Computed values

TiN (titanium nitride) [Fm-3m, cubic], diffusion of interstitial Mn
functional: PBEsol on r²SCAN geometries
remark: not checked against measurements
barrier to long-range 3D migration: 0.72 eV
E_sol of Mn at the highest saddle point (μ_Mn = E_bulk): 7.41 eV

monoclinic HfO2 [P21/c], Nb migration by the vacancy mechanism, path: the lowest for long-range travel along one line, on Hf's site, paired with a vacancy of Hf, charge -3
functional: DFT (r2SCAN)
remark: not checked against measurements
migration barrier E_m: 3.27 eV

TaSi2 [P6222], Ta migration by the vacancy mechanism, self-diffusion
functional: RPBE on r²SCAN geometries
remark: not checked against measurements; activation energies built on it missed their lab check
barrier to long-range 3D migration: 5.29 eV

CoSi2 [Fm-3m], Co on Si's site paired with one Si vacancy
functional: DFT (PBEsol)
remark: the same calculation in r2SCAN missed its lab check on diffusion in compounds; its lowest form is 2 × Si vacancy plus Co interstitial; a lower path may exist
migration barrier E_m: 2.01 eV
diffusion activation energy Q, E_f + E_m, stoichiometric composition at 300 °C: 6.75 eV
saddle-point energy relative to the unreconstructed defect: 1.62 eV

Al3Hf [I4/mmm, tetragonal], aluminum-on-hafnium-site plus hafnium monovacancy pair, TiAl3 prototype, Pearson symbol tI8
functional: DFT (PBEsol)
remark: the same calculation in r2SCAN missed its lab check on diffusion in compounds; its lowest form is 2 × Hf vacancy plus Al interstitial
migration barrier in the basal plane: 2.92 eV
sum of defect formation energy and basal-plane migration barrier, stoichiometric crystal at 300 °C: 6.50 eV
in-plane (basal) migration barrier E_m (reference: lowest metastable intermediate on the path): 2.61 eV
migration barrier along c: 4.51 eV
c-axis diffusion activation energy Q, E_f + E_m, stoichiometric composition at 300 °C: 8.09 eV
migration barrier along the c axis relative to the lowest metastable state on the path: 4.20 eV

MnP-type nickel monosilicide [Pnma, orthorhombic], Ni-vacancy-assisted migration of Ni-site Ga, path: the lowest for long-range travel along one line
functional: DFT (PBEsol)
remark: not checked against measurements
migration barrier E_m: 2.27 eV

NiAl (nickel monoaluminide) [Pm-3m, cubic], vacancy-mediated migration of Mo, on the Ni sublattice, in a pair with one Ni vacancy
functional: RPBE on r²SCAN geometries
remark: not checked against measurements; an upper bound; activation energies built on it missed their lab check
barrier to long-range 3D migration: 2.42 eV
highest saddle-point energy for solute jumps, relative to the most stable solute–vacancy pair: 2.42 eV

migration of the Ru self-interstitial along the Σ5 (310)[001] STGB in CsCl-type RuAl
functional: DFT (r2SCAN)
remark: not checked against measurements; may depend on the cell's width
migration energy along [001]: 0.58 eV
migration energy along [1-30]: 1.05 eV
minimum migration barrier over directions, relative to the bulk value: 0.51 eV
migration barrier in the easiest direction minus the bulk's, plus the segregation energy: -2.79 eV

Si (silicon), diffusion of interstitial La, path: the lowest for long-range travel, charge +3
functional: DFT (r2SCAN)
remark: a change of spin could lower the barrier
migration barrier E_m: 0.86 eV

beta-Ga2O3 [C2/m], P migration by the interstitial mechanism, path: the lowest for long-range travel along one line, charge +3
functional: DFT (r2SCAN)
remark: not checked against measurements
migration barrier E_m: 2.00 eV
migration volume (positive if pressure raises the barrier): -7.9 Å^3
strain derivative of the migration barrier for biaxial strain in the (001) plane (tensile positive): 221 meV/%
strain derivative of the migration barrier for uniaxial stress along [100] (tensile strain positive): 28 meV/%

VSi2 (vanadium disilicide) [P6222, hexagonal], silicon-on-vanadium-site plus vanadium monovacancy pair
functional: DFT (r2SCAN)
remark: this method missed its lab check on diffusion in compounds; a lower path may exist; uses lower magnetic states in which it wasn't relaxed
migration barrier in the basal plane: 4.65 eV
sum of defect formation energy and basal-plane migration barrier, stoichiometric crystal at 300 °C: 9.88 eV
migration barrier along c: 4.59 eV
c-axis diffusion activation energy Q, E_f + E_m, stoichiometric composition at 300 °C: 9.82 eV

MoN (molybdenum mononitride) [Pnma, orthorhombic], Mo vacancy diffusion, self-diffusion, a the longest and b the shortest cell axis
functional: DFT (r2SCAN)
remark: not checked against measurements; the perfect host can distort, which makes this less sure; a lower path may be missing; activation energies built on it missed their lab check
barrier to long-range 3D migration: 2.62 eV